At the r2SCAN level, Li₂Ag₁₁Te₂ (lithium silver telluride) (No. 147) shows a net spin moment of 0.0 μ_B/atom.
According to r2SCAN, KBa₃Zn₃Al₂Si₁₈ (No. 195) has a net spin moment of 0.0 μ_B/atom.
According to HSE06, MgZn3(NH2)4F4 (P1) has a volume per atom of 12 Å3/atom.
At the r2SCAN level, Zr2Ge3 (Pmmn) shows a ρ of 7.18 g/cm3, an energy relative to competing phases of 32 meV/atom, a cohesive energy (E_coh) of 5.30 eV per atom and a total density of states (TDOS) at EF of 0.26 per eV per atom.
At the DD-r2SCANH with spin-orbit coupling level, InGaAs₂ (indium gallium arsenide) (No. 122) shows a DD-r2SCANH minimum direct gap minus fundamental gap of 0.00 eV.
At the r2SCAN level, V_Ni⁰ in W₂NiRu intermetallic (No. 139) shows a ΔM_tot per vacancy of 0.00 Bohr magnetons.
According to r2SCAN, ScHf₂N₂S₂ (No. 166) has a ρ of 7.60 g/cm3, an energy relative to competing phases of 82 meV/atom, a cohesive energy (E_coh) of 6.58 eV per atom and a total density of states (TDOS) at EF of 0.31 per eV per atom.
At the r2SCAN level, W₇Ni₈Pd₉ intermetallic (No. 47) (remark: with spin-orbit coupling) shows an energy relative to competing phases of 63 meV/atom.